Computed values

| formula | symmetry | case | method | remark | result |
|---|---|---|---|---|---|
| HfO2 | Pca21 | (Y(Hf)–Zr(Hf)) defect complex, charge +1, spin 1, about C1 symmetry, nucleus: Hf with 7 O at 2.05 to 2.21 Å, 4.2 Å from the atom with the most spin | r2SCAN on HSE06 geometries | the electron may be partly the host's own | spin density integrated over the atom's Voronoi cell -0.017 electrons |
| cubic Y2O3 | - | (Hf(Y)–H(i)) defect complex, S = 1/2 center of charge +1 and roughly C1 symmetry, on the Y site coordinated by 6 O at 2.28 Å on average | r2SCAN on HSE06 geometries | this charge is never the stable one | total spin population on the H atoms 0.58 electrons; total spin population on the Hf atoms 0.00 electrons; total spin population on the O atoms 0.42 electrons; total spin population on the Y atoms 0.00 electrons |
| Ga vacancy (V_Ga) near the heterojunction of pseudomorphic Al0.5Ga0.5N with GaN(0001) | - | Ga-polar (0001) GaN/Al0.5Ga0.5N interface 1, 1.6 Å into the Al0.5Ga0.5N, site with 4 N bonds | HSE06 | one site in one model; the defect moves or rebonds away from this site; this method missed its lab check | one third of the trace of the 14N hyperfine tensor A, atom with the most spin, charge state +2 54.3 MHz |
| I-substituted H/4H-SiC(0001) (one H atop each outermost Si, 1.0 H per nm² replaced) | - | A = 0.98 nm² per surface cell | HSE06//r2SCAN+rVV10 | on the hexagonally stacked one of this polytype's two terraces; r2SCAN+rVV10 missed its lab check on level shifts | valence band edge of the top half of the slab, referenced to the vacuum level -6.90 eV; conduction band minimum of the slab's upper half relative to vacuum -3.24 eV |
| Ga2O3 (amorphous) | - | O atom (bonded to 3 Ga at 1.79 to 1.95 Å), melt-quench model no. 8, without defects | r²SCAN | such values missed their lab check; a learned potential made the glass | C_Q(¹⁷O) 5.07 MHz; quadrupolar asymmetry 0.30 |
| isolated Mn adatom on Ni(111) under 1.5% biaxial tensile strain | - | - | transition-state theory on r2SCAN+rVV10 with RPBE's prefactor | not checked against measurements | adatom hop rate per path along the easy diffusion direction at 25 °C 8.6e+10 s⁻¹ |
| substitutional Al on an In site with added H near the amorphous HfO2/amorphous In2O3 interface | - | z = 3.0 Å into amorphous In2O3, with z = 0 at interface 1 | HISS | one site in one model; its depth differs with its charge; not checked against measurements | energy gain on capture of a free H atom (positive if bound), Fermi level at the a-In2O3 valence band maximum 6.22 eV; detachment energy of hydrogen as a free atom when the Fermi level lies at midgap of amorphous In2O3 4.74 eV |
| gaseous HfCl3(OAc) | - | name: (acetato)trichlorohafnium | binary-encounter-Bethe (BEB) theory on G0W0 levels//ωB97X-D3(BJ) | not checked against measurements | total ionisation cross section σ_ion for 12 eV electrons 0.0844 Å²; total ionisation cross section σ_ion for 15 eV electrons 2.37 Å²; total ionisation cross section σ_ion for 20 eV electrons 7.11 Å²; total ionisation cross section σ_ion for 30 eV electrons 13.9 Å²; total ionisation cross section σ_ion for 50 eV electrons 19.7 Å²; total ionisation cross section σ_ion for 70 eV electrons 21.1 Å² |
| m-ZrO2 | - | Ir(Zr) defect, charge +1, spin 1, about C1 symmetry, nucleus: Zr with 7 O at 2.04 to 2.27 Å, 3.21 Å from the atom with the most spin | HSE06 | not checked against measurements; the ground state is unsure | ⁹¹Zr quadrupole coupling constant CQ 26.5 MHz; η_EFG 0.79 |
| amorphous In-Ga oxide (In:Ga = 1:5) | - | Ga atom (bonded to 4 O at 1.84 to 1.90 Å), defect-free, quenched sample 6 | HSE06 on r2SCAN geometries | such values missed their lab check; a learned potential made the glass | ⁷¹Ga QCC (C_Q) 17.5 MHz |
| rutile SnO2 | - | N(O) defect, total spin moment of 1 μB in the +4 charge state and 2 μB in the +3 charge state, with a metastable structure in the +3 charge state | r²SCAN | it has rearranged away from the named sites; the same atoms are lower as another defect; one charge is never the lowest (negative U); from an extrapolated curve; such barriers missed their lab check, and real ones can be far lower | classical e⁻ capture barrier (CCD curve crossing, q_initial = +4) 0.01 eV; Marcus barrier for electron capture in charge state +4 0.00 eV; nonradiative hole capture barrier in the Marcus approximation, charge state +3 before capture 0.27 eV |
| Ir(111), with a quarter layer of O in fcc hollows (2×2) | - | surface Ir atom (bonded to O and 9 Ir, and to Cl of the adsorbate; 1.2 Å below the adsorbate-free surface's top heavy atom) beside reacted MoOCl4 (split into Cl3MoO (on Ir and O) and Cl (on Ir)), coverage 0.98 per nm² | r2SCAN on r2SCAN+rVV10 geometries | other products may be lower | Bader atomic charge q(Ir) in the electronic ground state 0.29 e; Bader charge of Ir with the core hole (hole charge included) 0.13 e |
| tantalum on the aluminum site near the interface of a-Al2O3 on a-InGaZnO4 | - | d = 0.4 Å from interface 2 into a-Al2O3, local coordination 4 × O | HSE06 | one site in one model; shallow levels aren't counted; includes a wider rearrangement of the stack | most stable charge state over the full EF range of the a-InGaZnO4 bandgap 2 e |
| Ge | - | Nb(Ge) defect, uncharged, 1 unpaired e⁻, niobium relaxed to a quasi-interstitial position beside the vacated site, 1E20 defects/cc | HSE06 (partly with r2SCAN force constants) + T-matrix and Boltzmann transport | the same calculation in r2SCAN missed its lab check; leaves out scattering by the defect's spin or reorientation; rough, as its electronic state depends on the k-points | mean phonon-defect scattering rate at 0.5 THz (mass perturbation only) 0.00083 ns⁻¹; mean phonon-defect scattering rate at 1 THz (mass perturbation only) 0.016 ns⁻¹; mean phonon-defect scattering rate at 1.5 THz (mass perturbation only) 0.12 ns⁻¹; mean phonon-defect scattering rate at 2 THz (mass perturbation only) 1.1 ns⁻¹; mean phonon-defect scattering rate at 3 THz (mass perturbation only) 2.2 ns⁻¹; mean phonon-defect scattering rate at 4 THz (mass perturbation only) 1.0 ns⁻¹ |
| O vacancy with 2 N in place of 2 O beside it near the interface of amorphous SiO2 on β-Ga2O3(-201) | - | 1.0 Å from interface 1 on the β-Ga2O3 side | HSE06 | one site in one model; the defect moves or rebonds away from this site | total spin magnetisation in charge state +2 2 μB; largest Hirshfeld-projected spin on any one atom, an N atom, charge state +2 0.79 μB |
| amorphous InGaZnO4 with 6.9 OH per nm² | - | band of the bend of OH bonded to two Zn (one mode per cell) at the reacting site after the step O-H* + O-MoO2Cl* → (O)2MoO2* + HCl (earlier: MoO2Cl2 binds at O-H and loses Cl as HCl), 1.2 nm² cell | PBEsol | such values missed their lab check in r2SCAN+rVV10; one small patch, and a learned potential made the glass; the product may have lower forms | harm. freq. 763 1/cm |
| pristine copper (111) substrate | - | O atom (in OH; bonded to H, and to 3 Cu of the surface) of reacted HNO3 (split into NO2 (on Cu) and OH (on Cu)), surface concentration Γ = 1.14 nm⁻² | r2SCAN+rVV10 | other products may be lower | O-H bond distance 0.96 Å; shortest O(adsorbate)–Cu(surface) bond length 2.00 Å; O-Cu bond length to surface (max) 2.01 Å; vertical position with respect to the top non-H surface atom prior to adsorption 1.3 Å |
| Si on Hf's site near the interface of monoclinic HfO2(001) on amorphous SiO2 | - | depth 1.3 Å into m-HfO2 measured from interface 1, 7 O neighbours | r²SCAN | one site in one model; the same calculation in HSE06 missed its lab check | effective correlation energy U for defect charge q = 0 4.23 eV; effective correlation energy U for defect charge q = -1 -0.53 eV |
| (101) face of alpha-cristobalite (SiO2) bearing 4.9 silicon-bonded CH3 groups per square nanometer | - | reacted CF2 (turned into CHF2 (with H from the slab, on C)), surface concentration Γ = 0.61 nm⁻² | r2SCAN on r2SCAN+rVV10 geometries | other products may be lower | change in vacuum level on adsorption (after minus before) 0.38 eV |
| hydroxylated bixbyite In2O3(111), with 3.4 bridging OH per nm² | - | band of the Hf-O stretch of O bonded to Hf and three In (mixed with the symmetric In-O stretch of O bonded to Hf and three In; one mode per cell) at the reacting site after the step O-H* + HfCl4 → O-HfCl3* + HCl, 1.8 nm² cell | PBEsol | not checked against measurements; the product may have lower forms | per-cell infrared absorption intensity for light polarized normal to the surface 110 km/mol |
| tetragonal (P42/nmc) HfO2 with La on 6.25% of the cation sites and compensating vacancies on 1.56% of the O sites | - | clamped to the polar phase's (001) plane at 0% biaxial strain, in its own lowest orientation, one quasi-random Hf30La2O63 cell | r2SCAN+rVV10 | the tetragonal cell is distorted, and is tetragonal only on average | effective coordination number around La 7.5; average bond distance of La to its bonded neighbors 2.435 Å; effective coordination number around Hf 6.6; average bond distance of Hf to its bonded neighbors 2.135 Å; effective coordination number around O 3.3; average bond distance of O to its bonded neighbors 2.144 Å |
| Sn–O bond cleavage in Sn(OH)-OSnOH (a cluster model of SnO) by H2O2 in aqueous solution with the reagent's O–O bond left intact | - | explicit solvation by 3 further H2O, 1 mol dm⁻³ etchant, mechanism in which the metal first coordinates the new ligand | ωB97M-V/C-PCM//B3LYP-D4 | this method missed its lab check; in ωB97M-V/SMD it lies below a neighboring minimum, so is no barrier from that side; includes the metal's uptake of water; the metal may hold too few waters; forms with a further bridge, which can be much lower, were left out | ΔG‡ of TS2 (Sn–O bond making with H transfer, 25 °C) measured from the separated reactants -91.3 kJ mol⁻¹ |
| NH2/NH-terminated β-Si3N4(0001) (6.0 and 6.0 nm⁻², respectively) | - | reaction N-H* + N-Ga(NH2)2* → (N)2Ga(NH2)* + NH3 (condensation; following N-H* + GaMe3 → N-GaMe2* + CH4 and then N-GaMe2* + NH3 → N-GaMe(NH2)* + CH4 and then N-GaMe(NH2)* + NH3 → N-Ga(NH2)2* + CH4; the grafted Ga is bonded to one N and one NH2 of the surface), lateral cell size 1.50 nm² | HSE06-D3(BJ)//r2SCAN+rVV10 with a ωB97M-V cluster correction | not checked against measurements; a higher saddle may lie on the way; the path ends above the lowest product, and the step's own rise may be far lower; the saddle covers only part of the step | largest energy rise from any state to any later state along the reaction coordinate, including product desorption 0.98 eV |
| N_i point defect near the SiO2-on-Si3N4 interface | - | 1.2 Å from interface 1 in a-SiO2, bonded to 1 N for q = +3 and to 3 Si for q = -3 | r²SCAN | one site in one model; one charge is only metastable; its rebonding leaves an atom further out short of a bond; the defect moves or rebonds away from this site; not converged with the cell's size; its depth differs with its charge; the same calculation in HSE06 missed its lab check | thermodynamic transition level ε(+2/+1) relative to the valence band maximum of amorphous Si3N4 -0.22 eV |
| amorphous ternary oxide containing indium and gallium in a mole ratio of 1 to 1 | - | In atom (bonded to 5 O; 3.89 Å from the defect) at an O vacancy holding one H (charge +1; as H on metal; the missing O was bonded to 3 Ga; nearest metals Ga at 1.7 Å, Ga at 2.0 Å, Ga at 2.3 Å, Ga at 3.3 Å and In at 3.5 Å) | r²SCAN | such values missed their lab check, which had only other elements; a learned potential made the glass | ¹¹⁵In quadrupolar coupling constant C_Q -277 MHz; quadrupolar asymmetry 0.09 |
| gaseous InS | - | name: indium monosulfide | binary-encounter-Bethe (BEB) theory on G0W0 levels//ωB97X-D3(BJ) | not checked against measurements | total ionisation cross section σ_ion for 70 eV electrons 9.17 Å²; total ionisation cross section σ_ion for 100 eV electrons 8.57 Å²; total ionisation cross section σ_ion for 200 eV electrons 6.59 Å²; total ionisation cross section σ_ion for 500 eV electrons 3.88 Å²; total ionisation cross section σ_ion for 1000 eV electrons 2.37 Å² |
| H-abstraction step of adsorbed Mo((CH3)3CN)2(N(CH3)2)2 on Mo(321) at an O areal density of 7.8 nm⁻², yielding Mo((CH3)3CN)2(CH3NCH2)(N(CH3)2)* and H* | - | lateral cell area: 1.67 nm² | RPBE//rev-vdW-DF2 | the layer rearranges into a higher form than its reference, and a lower one may exist; it may split as it lands; the reactant is unbound in this method, so this means little | forward activation barrier from the adsorbed reactant 0.96 eV |
| polar Pca2_1 ZrO2(001) slab between the (110) faces of two molybdenum electrodes shorted together | - | 8 cation planes thick, bcc Mo strained to fit the film, abrupt single-domain model, polarization counted from cubic fluorite, with 1/2 O added for each outermost cation at its top interface, polarized away from the top interface, at the interface that the polarization points toward | r2SCAN+rVV10 | not checked against measurements; the film reconstructed here | d(outermost film cations–first electrode plane) 2.57 Å; rumpling of the electrode's first atomic plane 0.34 Å; Bader charge per unit area of the electrode half nearer the interface 0.37 e/nm²; mean Bader charge on the outermost oxygen atoms of the film -1.26 e; maximum O–cation rumpling at the film's termination (positive for O outward) 1.12 Å |
| hydroxyl-covered hexagonal La2O3(0001) bearing 10.0 OH groups per square nanometer | - | F atom (in ClF, which has no bond to the surface; bonded to Cl) of reacted ClF3 (split into ClF2 (on La) and F (on La)), surface concentration Γ = 0.83 nm⁻² | r2SCAN ΔSCF on r2SCAN+rVV10 geometries | its lab check passed, but had no case like this; one of several forms of this termination; the surface is metastable, as it has a lower form; other products may be lower; a little less sure, as it converged slowly | F 1s binding energy (referenced to the vacuum level of the adsorbate-free surface, calibrated to one measured line) 688.62 eV |
| HCl(a) → Cl(a) + H(a) step on a tetragonal WSi2(112) slab with Si termination and a pre-existing F adlayer of 12.1 atoms per nm² | - | lateral cell area: 1.24 nm² | RPBE//rev-vdW-DF2 | the layer has a lower arrangement that the search missed; the surface itself rearranges; the layer rearranges into a higher form than its reference, and a lower one may exist; the search may have missed a lower arrangement of the layer; may include a further rebuilding of the surface; the saddle is mainly another motion than the bond's breaking | apparent activation energy relative to the gas-phase reactant 1.32 eV; TS energy shift, covered minus clean surface, gas-referenced 1.02 eV |
| amorphous Ga-Zn oxide (Ga:Zn = 2:1) | - | Ga atom (bonded to 4 O; to 5 O without the defect; 2.25 Å from the defect) at an O vacancy (charge +2; the missing O was bonded to 3 Ga; nearest metals Ga at 2.3 Å, Ga at 2.4 Å, Ga at 2.7 Å, Zn at 2.9 Å and Ga at 3.1 Å) | r²SCAN | such values missed their lab check; a learned potential made the glass; includes a lasting rearrangement of the glass | ⁷¹Ga QCC (C_Q) -20.9 MHz; quadrupolar asymmetry 0.25 |
| ZrN(100) + 9.5 Br/nm² (adsorbed on the bare surface) | - | reaction 1/2 Br2(g) → Br(surface), A = 0.84 nm² per surface cell | rev-vdW-DF2//r2SCAN+rVV10 | not checked against measurements | average reaction energy from zero to this coverage -2.13 eV; incremental reaction energy, averaged from 7.2 per nm² up to this coverage -1.40 eV |